{"compound": "HfSnS2Se2", "space_group": "Cm, #8", "system": "under biaxial strain of +2.4% in the (001) plane, other dimensions fixed", "method": "MACE-MPA-0 (machine-learned potential)", "energy relative to the unstrained cell [meV/atom]": 7.026, "mean in-plane stress, positive in tension [GPa]": 1.718}
{"compound": "Ruddlesden-Popper strontium orthotitanate", "space_group": "I4/mmm, #139", "method": "rigid-ion Morse (force field)", "lowest optical phonon at the zone centre (negative if imaginary) [cm⁻¹]": 108.3}
{"compound": "sodium yttrium fluoride", "space_group": "R-3m, #166", "system": "+1% [0001] uniaxial strain", "method": "GW (G0W0@PBE)", "calculated band gap [eV]": 10.2}
{"compound": "TiAlSb2", "space_group": "P-4m2", "method": "SevenNet-l3i5 (machine-learned potential)", "remark": "without LO-TO splitting", "highest zone-center phonon frequency [cm-1]": 250}
{"compound": "Co2PtAl2", "space_group": "I4/mmm, #139", "method": "SevenNet-l3i5 (machine-learned potential)", "lowest optical phonon at the zone centre (negative if imaginary) [cm⁻¹]": 82.36}
{"compound": "ordered Ba0.5Ca0.5TiO3", "space_group": "P4/mmm, #123", "system": "P4/mmm-ordered, unlike-pair fraction 33%", "method": "PBEsol+U", "remark": "doubtful: it includes the strain energy of another functional's geometry", "energy relative to the Fm-3m order [meV/atom]": -15.84}
{"compound": "CaPbSn2O6", "space_group": "Pmm2, #25", "system": "in the CaPbZr2O6 lattice", "method": "PBEsol", "mean distance to the nearest neighbour [Å]": 2.133, "mean distance from the Sn site to its 6 nearest neighbours [Å]": 2.092}
{"compound": "ordered CdS0.4Se0.4Te0.2", "space_group": "I-4m2, #119", "method": "LDA", "volume [Å³/atom]": 27}